Calculated properties

formula; space group; case; method; remark; result
double perovskite Ba2YMoO6; -; Co_{Y} defect, 1 out of 4; DFT (r2SCAN); doubtful: the cells may be in different spin or electronic states, so their differences needn't come from the stated change; ΔE_sub 5.27 eV
(100) tetragonal MgPt5Pd2 surface; I4/mmm, #139; film thickness 3.9 Å; HSE12; doubtful: it includes the strain energy of another functional's geometry; surface energy 1.94 J/m²
2H-CuAlO2; -; -; DD-r²SCANH; -; "calculated width of the largest electronic gap close to EF 3.974 eV; calculated E_LUMO − E_HOMO 3.974 eV"
rhombohedral CoCu; R-3m, #166; -; MS-PBEl; doubtful: it includes the strain energy of another functional's geometry; formation enthalpy 0.00 eV per atom
tetragonal CdAs2; I4122, #98; In_{As} defect, 1 out of 16; DFT (PBEsol); -; ΔE_sub 1.49 eV
hexagonal SrAu4Zn6; P-6m2, #187; -; DFT (PBEsol); -; density of electronic states g(E) within roughly 0.4 eV on either side of the Fermi level 0.366 states/eV per atom
ε-Fe2N-type W2C; -; Au_{W} defect, 1 out of 18; DFT (r2SCAN); -; density of electronic states g(E) within roughly 0.4 eV on either side of the Fermi level 0.453 states/eV per atom
Co5Si3; P63/mcm; Cu substituting for Co (8-fold site), 1 in 20; DFT (r2SCAN); doubtful: the cells may be in different spin or electronic states, so their differences needn't come from the stated change; "length of lattice vector a 6.590 Å; unit-cell parameter c 4.665 Å; average nearest-neighbor distance at the 8-coordinate dopant site 2.374 Å; per-atom volume change ΔV/V0 0.298 %"
V4Fe5Al; P4/mmm; (101) surface, 11.1 Å film; DFT (r2SCAN); doubtful; work function 3.93 eV
trigonal Zr3Se2Te4; P-3m1, #164; neutral V_{Zr} defect (next to 6 Se), relative to the pure elements, supercell of 36 atoms; MACE-MPA-0 (machine-learned potential); doubtful: it includes the strain energy of another functional's geometry; ΔEf 6.14 eV
tetragonal CoPdSi; P4/nmm, #129; -; DFT (PBEsol); -; "C33 337.9 GPa; C44 72.12 GPa; Hill-averaged Poisson ratio 0.346; longitudinal wave velocity of the polycrystalline aggregate 5.991 km/s; transverse wave speed cT in a polycrystalline solid 2.907 km/s; Debye temperature (elastic) 420.6 K"
tetragonal BaIrNiSi2; I-4m2, #119; Pt_{Ni} defect, 1 out of 5; OFR2; -; density of electronic states g(E) within roughly 0.4 eV on either side of the Fermi level 0.527 states/eV per atom
Cs2MnBr6; -; (111) film, about 12 Å thick (on the ordered crystal's own axes), with Rb for the outermost Cs; DFT-LDA; -; E_vac − E_VBM 5.96 eV
monoclinic ordered Mg0.125Zn0.875O; Cm, #8; neutral V_{O} defect (site 8 of 8), simulation box of 32 atoms; DD-RSH-CAM; -; "calculated width of the largest electronic gap close to EF 3.236 eV; calculated E_LUMO − E_HOMO 3.236 eV"
Y2Ge5; Pmmn; -; DFT (PBEsol); -; formation enthalpy -0.61 eV per atom
Mn2FeInN; P4/mmm; -; DFT (r2SCAN); -; "length of lattice vector a 4.118 Å; unit-cell parameter c 3.803 Å"